crystal	symmetry	system	method	volume [Å³/atom]
ZnNi(CN)4	P42/mcm, No. 132	treated as non-magnetic	DFT-r2SCAN	17.8